Computed values

sodium silver gold telluride Na2AgAuTe2 (P-6m2, hexagonal)
functional: WC
N(E) within ~0.2 eV of EF: 0.028 states/eV per atom

LuZrTi2P2 (I4mm), +0.75% biaxial strain in the (001) plane
functional: HSE06
N(E) within ~0.2 eV of EF: 0.502 states/eV per atom
strain energy Es: 1.860 meV atom⁻¹
average of the two in-plane principal stresses (tension taken as positive): 2.139 GPa